(11-20)-oriented NiAs-type AuSn surface, 8.6-Å-thick slab
functional: rev-vdW-DF2
work function: 4.60 eV

(110)-oriented B2 HfRu surface (Pm-3m), 6.8-Å-thick slab
functional: vdW-DF-cx
work function: 4.20 eV

CaZn3O4 (Amm2), (010) surface, 7.8 Å film
functional: PBEsol+D3(BJ)
remark: doubtful: the cell's symmetry or starting geometry may have kept it from a lower structure
work function: 5.29 eV

HfTiN2 (P-6m2), (11-20) surface, 7.6 Å film
functional: PBEsol
work function: 3.89 eV

(001)-oriented C54-TiSi2 surface, 10.6-Å-thick slab
functional: LDA
work function: 3.97 eV
measured: TiSi2 (Fddd): work function 3.95 eV

monoclinic TaWS4 (C2/m), two-dimensional (2D) nanosheet, 2-layer-thick film
functional: PBE+rVV10L
work function: 5.89 eV

Sc2Pt3Si2, (010)-cut slab, ~13 Å thick
functional: PBEsol
work function: 3.71 eV

Nb4C3 (R3m), (11-20) surface, 4.7 Å film
functional: PBEsol
work function: 3.81 eV

NiS, two-dimensional (2D) nanosheet
functional: PBE
work function: 4.92 eV

LuOs2Si2 (I4/mmm), (100) surface, 4.1 Å film
functional: r2SCAN
work function: 4.65 eV

PdNiSi2, (010)-cut slab, thickness ≈ 12 Å, indices referred to the ordered cell
functional: PW91
work function: 4.33 eV

(001)-oriented orthorhombic Zr3CN2 surface (Immm), 9.9-Å-thick slab
functional: PBE
work function: 2.59 eV

(001)-oriented orthorhombic W2MoSi6 surface (C222), 19.8-Å-thick slab
functional: PBEsol
work function: 4.28 eV

(110)-oriented tetragonal NaScHgCd surface (P4mm), 4.9-Å-thick slab
functional: PBEsol
work function: 3.07 eV

(010)-oriented orthorhombic ordered Ta0.4Nb0.6N surface (Amm2), 7.4-Å-thick slab
functional: WC
work function: 4.20 eV

(001)-oriented monoclinic Ni3In2Sb2 surface (C2/m), 15.4-Å-thick slab
functional: r2SCAN
work function: 4.49 eV